Calculated properties

Sr3In2Sn (space group Cmmm); DFT-r2SCAN; imaginary part of the interband dielectric function at 0.5 eV: 47; imaginary part of the interband dielectric function at 0.75 eV: 67; imaginary part of the interband dielectric function at 1 eV: 41; imaginary part of the interband dielectric function at 1.25 eV: 24; imaginary part of the interband dielectric function at 1.5 eV: 19; imaginary part of the interband dielectric function at 2 eV: 9.8